Simulation summary

crystal; case; functional; remark; result
isolated Ca atom on defective free-standing ML 1T-HfS2 (one V_S, upper S sublayer); -; RPBE on r2SCAN+rVV10 geometries; "not checked against measurements; assumes that the spin changes freely"; "top-to-bottom penetration barrier (E_b) from the as-landed adsorbed state 2.71 eV; E_a for penetration of the sheet from below, from the landing site 2.46 eV"
Cs adatom on a free-standing 1H-MoSe2 monolayer with two neighbouring V_Se2 column vacancies, top and bottom Se missing in each; -; r2SCAN+rVV10; not checked against measurements; permeation barrier across the sheet, referenced to the landing site 2.92 eV
single Nb atom on freestanding 1H-WS2 monolayer with two adjacent S vacancies in the top S layer; -; r2SCAN+rVV10; "not checked against measurements; from below, a trap on the path costs more to leave"; "top-to-bottom penetration barrier (E_b) from the as-landed adsorbed state 4.25 eV; E_a for penetration of the sheet from below, from the landing site 1.00 eV"
one Sc atom on free-standing graphene bearing a double vacancy with 4 rim substitutions alternating between N and O; -; r2SCAN+rVV10; "not checked against measurements; leaving the opening costs more"; permeation barrier across the sheet, referenced to the landing site 0.71 eV
single Sr atom on freestanding GaS monolayer with one S vacancy in the top S layer; -; rev-vdW-DF2 on r2SCAN+rVV10 geometries; not checked against measurements; "top-to-bottom penetration barrier (E_b) from the as-landed adsorbed state 1.81 eV; E_a for penetration of the sheet from below, from the landing site 1.78 eV"
atomic carbon (one atom) on free-standing pristine ML 1H-MoS2; -; rev-vdW-DF2 on r2SCAN+rVV10 geometries; "r2SCAN+rVV10 missed the one such barrier measured; bonds of the sheet break open; a trap on the path costs more to leave; only between two bound sites, not for getting free; partly strain, at r2SCAN+rVV10's lattice constant"; activation energy for crossing the sheet from the site where it lands 0.53 eV
one Cd atom on free-standing monolayer GaSe with one Se vacancy in the upper face; -; rev-vdW-DF2 on r2SCAN+rVV10 geometries; not checked against measurements; "top-to-bottom penetration barrier (E_b) from the as-landed adsorbed state 1.54 eV; E_a for penetration of the sheet from below, from the landing site 1.42 eV"
single O atom on free-standing 1L h-BN with a 21.8° 5–7 tilt grain boundary and B–B bonds; two-sided asymmetry of the relaxed defect, with one side defined as upper; rev-vdW-DF2 on r2SCAN+rVV10 geometries; "r2SCAN+rVV10 missed the one such barrier measured; bonds of the sheet break open; only between two bound sites, not for getting free; leaving the opening costs more; partly strain, at r2SCAN+rVV10's lattice constant"; "activation energy for crossing the sheet downward from its landing site 2.19 eV; bottom-to-top penetration barrier from the landing site 1.15 eV"
single Se atom on free-standing 1L h-BN with a 21.8° 5–7 tilt grain boundary and N–N bonds; two-sided asymmetry of the relaxed defect, with one side defined as upper; rev-vdW-DF2 on r2SCAN+rVV10 geometries; "r2SCAN+rVV10 missed the one such barrier measured; bonds of the sheet break open; the atom probably desorbs more easily than it passes; partly strain, at r2SCAN+rVV10's lattice constant"; "activation energy for crossing the sheet downward from its landing site 3.84 eV; bottom-to-top penetration barrier from the landing site 3.84 eV"
lone scandium adatom on suspended monolayer 1H-WSe2 with one W vacancy and its entire first Se coordination shell of six atoms also vacant; -; rev-vdW-DF2 on r2SCAN+rVV10 geometries; "not checked against measurements; the empty opening is metastable; leaving the opening costs more; this method shows no barrier at that structure"; permeation barrier across the sheet, referenced to the landing site -0.02 eV
isolated Zn atom on defective free-standing ML 1T-TiS2 (one V_S, upper S sublayer); -; RPBE on r2SCAN+rVV10 geometries; "not checked against measurements; assumes that the spin changes freely"; "top-to-bottom penetration barrier (E_b) from the as-landed adsorbed state 1.94 eV; E_a for penetration of the sheet from below, from the landing site 1.56 eV"
one Ca atom on free-standing monolayer h-BN with a four-atom hole (one N and its three neighbours) whose 6 rim atoms each carry one H; -; r2SCAN+rVV10; not checked against measurements; permeation barrier across the sheet, referenced to the landing site 1.11 eV